DFT results

| crystal | symmetry | case | theory | remark | result |
|---|---|---|---|---|---|
| monoclinic ZrO2 | P21/c | As on Zr's site | DFT-HSE06 | the host's gap may be too narrow; this method missed its lab check | transition level above valence band (+1/-1) 2.37 eV; transition level below conduction band (+1/-1) 2.90 eV |
| 3C-SiC | F-43m | La on Si's site | DD-RSH-CAM | less sure for a partly filled d or f shell; this method missed its lab check | transition level above valence band (+1/0) 0.87 eV; transition level below conduction band (+1/0) 1.58 eV; transition level above valence band (0/-1) 1.48 eV; transition level below conduction band (0/-1) 0.96 eV |
| AlAs | - | I_{As} defect | r²SCAN with HSE06 band edges | a charge may not be stable | transition level above valence band (+2/+1) 1.64 eV; transition level below conduction band (+2/+1) 0.45 eV; transition level above valence band (+1/0) 1.82 eV; transition level below conduction band (+1/0) 0.27 eV |
| Cu₂O | Pn-3m, #224 | In_{Cu} defect | DFT-HSE06 | spin-orbit coupling matters here, and is left out | transition level above valence band (+1/0) 0.56 eV; transition level below conduction band (+1/0) 1.47 eV |
| gallium interstitial in hydrogenated SiCN glass, 39 at.% hydrogen | - | mean over cells' lowest sites | DFT-r2SCAN | not checked against measurements; the glass is a bond-switching model | transition level above valence band (+1/0) 2.02 eV |
| low quartz (SiO₂) | - | Oᵢ defect, in its lowest form at each charge | DFT-r2SCAN | not checked against measurements | transition level above valence band (-1/-2) 3.76 eV; pressure coefficient of the transition level's height above the valence band (-1/-2) 117 meV/GPa; pressure coefficient of the transition level's depth below the conduction band (-1/-2) -24 meV/GPa |
| β-Si₃N₄ | - | Sb_{Si} defect, net spin 1 μB at charge 0 and 0 μB at charge -1, in a metastable form at charge -1 | DFT-HSE06 | one charge is never the lowest (negative U) | transition level above valence band (0/-1) 3.60 eV; transition level below conduction band (0/-1) 2.17 eV |
| C_Se in free-standing monolayer 1T-ZrSe₂ | - | - | r²SCAN+rVV10 | depends on the cell's size; a carrier spreads over the cell; one charge is never the lowest in HSE06 (negative U); such values missed their lab check | transition level above valence band (+1/0) -0.11 eV; transition level below conduction band (+1/0) 0.95 eV; transition level relative to the vacuum level (+1/0) -6.10 eV |
| rhombohedral Sb2Te3 | R-3m | Zr on Sb's site | HSE06 + a hydrogenic model with r²SCAN's band mass | an unsure finite-size correction; spin-orbit coupling matters here, and is left out; less sure for a partly filled d or f shell; this method missed its lab check | transition level above valence band (+1/0) 0.43 eV; transition level below conduction band (+1/0) 0.00 eV |
| monoclinic HfO₂ | - | Se_{O} defect, on the O site with 3 Hf neighbours at a mean 2.08 Å, net spin 1 μB at charge +3 and 0 μB at charge +2 | HISS | it has rearranged away from the named sites; one charge is never the lowest (negative U); this method missed its lab check | transition level above valence band (+3/+2) 1.67 eV; transition level below conduction band (+3/+2) 4.90 eV |
| InN | - | Co_{In} defect | r²SCAN with HSE06 band edges | an unsure finite-size correction; less sure for a partly filled d or f shell; a charge may not be stable; this method missed its lab check | transition level above valence band (+2/+1) 0.25 eV; transition level below conduction band (+2/+1) 0.43 eV |
| HfSiO4 | I41/amd | interstitial H next to interstitial H, in its lowest form at each charge | DFT-r2SCAN | the pair may not be bound; not checked against measurements | transition level above valence band (+2/0) 2.92 eV; pressure coefficient of the transition level's height above the valence band (+2/0) -3 meV/GPa; pressure coefficient of the transition level's depth below the conduction band (+2/0) 27 meV/GPa |
| molybdenite (MoS₂) | P6₃/mmc, #194 | Ru_{Mo} defect | r²SCAN+rVV10 with HSE06 band edges | less sure for a partly filled d or f shell; a lower state may be missing | transition level above valence band (0/-1) 1.27 eV; transition level below conduction band (0/-1) 0.20 eV |
| AlN | - | Ge_{Al} defect | DFT-HSE06 | the host's gap may be too narrow; this method missed its lab check | transition level above valence band (+1/-1) 4.75 eV; transition level below conduction band (+1/-1) 0.85 eV |
| cassiterite (SnO$_2$) | - | Er-for-Sn substitution | DFT-HSE06 | a lower state may be missing; the host's gap may be too narrow; not checked against measurements; 4f levels left out | transition level above valence band (0/-1) 0.50 eV; transition level below conduction band (0/-1) 2.36 eV |
| hexagonal La₂O₃ | - | C_{O} defect, on the 1a site with 6 La + 6 O neighbours at a mean 2.94 Å | G0W0@r²SCAN + r²SCAN relaxation energies | r2SCAN misplaces the host's 4f levels; the host's gap may be too narrow; not converged with the cell's size; not checked against measurements | transition level above valence band (-1/-2) 3.73 eV |
| single P atom adsorbed on a suspended 2H-MoSe₂ monolayer | - | - | dielectric-dependent range-separated hybrid r²SCAN | the same atoms are lower as another defect; such values missed their lab check | transition level above valence band (+1/0) 0.60 eV; transition level below conduction band (+1/0) 1.83 eV; transition level relative to the vacuum level (+1/0) -5.38 eV; transition level above valence band (0/-1) 1.91 eV; transition level below conduction band (0/-1) 0.53 eV; transition level relative to the vacuum level (0/-1) -4.08 eV |
| cubic Y₂O₃ | - | V_{O}–Si_{Y}, in its lowest form at each charge | DFT-r2SCAN | its two charges lie on unlike sites or axes; not checked against measurements | transition level above valence band (+2/+1) 3.22 eV; pressure coefficient of the transition level's height above the valence band (+2/+1) 24 meV/GPa; pressure coefficient of the transition level's depth below the conduction band (+2/+1) 3 meV/GPa |
| ZnTe | F-43m | Y on Zn's site | DD-RSH-CAM | the carriers may be the host's own; spin-orbit coupling matters here, and is left out; this method missed its lab check | transition level above valence band (+1/-1) 2.35 eV; transition level below conduction band (+1/-1) 0.46 eV |
| tetragonal BaTiO₃ | - | Cu_{Ti} defect | DFT-HSE06 | the perfect host is probably unstable at 0 K; less sure for a partly filled d or f shell; the host's gap is unsure; this method missed its lab check | transition level above valence band (-1/-2) 0.51 eV; transition level below conduction band (-1/-2) 2.86 eV; transition level above valence band (-2/-3) 2.72 eV; transition level below conduction band (-2/-3) 0.64 eV |
| Mg_Sn in free-standing monolayer 1T-SnS₂ | - | - | dielectric-dependent range-separated hybrid r²SCAN | the same atoms are lower as another defect; such values missed their lab check | transition level above valence band (+1/0) 1.01 eV; transition level below conduction band (+1/0) 2.57 eV; transition level relative to the vacuum level (+1/0) -7.01 eV |
| N on O's site in amorphous In-Ga-Zn oxide (In:Ga:Zn = 2:1:1) | - | at an O site originally bonded to Zn at 1.94 Å, In at 2.12 Å, In at 2.14 Å, In at 2.19 Å | DFT-HSE06 | a learned potential made the glass; not checked against measurements, and a related check on crystals missed; one site in one model | transition level above valence band (+1/-1) 1.43 eV |
| ZnInGaO₄ | R3m, #160 | Cr_{Zn} defect | G0W0@r²SCAN + r²SCAN relaxation energies | less sure for a partly filled d or f shell; an unsure finite-size correction; the carriers may be the host's own; a charge may not be stable; the host's gap may be too narrow; not converged with the cell's size; not checked against measurements | transition level above valence band (+4/+3) 0.51 eV |
| 1T-HfS₂ | P-3m1, #164 | Taᵢ defect | r²SCAN+rVV10 with HSE06 band edges | a lower state may be missing; spin-orbit coupling matters here, and is left out; less sure for a partly filled d or f shell | transition level above valence band (+3/+2) 1.09 eV; transition level below conduction band (+3/+2) 0.77 eV; transition level above valence band (+2/+1) 1.35 eV; transition level below conduction band (+2/+1) 0.50 eV |